Computed values

## underdense amorphous InGaZnO$_{4}$ of density 5.24 g/cm³, O atom (bonded to 2 In and 1 Ga; 3.49 Å from the defect) at interstitial H (charge -1; as H on metal; nearest metals Zn at 1.7 Å, Zn at 1.8 Å, Ga at 3.3 Å, In at 3.5 Å and In at 3.6 Å)
r²SCAN results
remark: such values missed their lab check; a learned potential made the glass; usually not the lowest form at this charge; includes a lasting rearrangement of the glass
electric quadrupole coupling constant C_Q of the O-17 nucleus: 5.27 MHz
η$_{Q}$: 0.26